Simulation summary

Ti₂MoN₃ [Immm], at 4 gigapascals by DFT-r2SCAN => average volume per atom 9.6 Å³/atom